Calculated properties

r²SCAN+U run on F5O7V6 (P1, no. 1) finished: minimum V–O interatomic distance = 1.77 angstrom, minimum V–F interatomic distance = 2.01 angstrom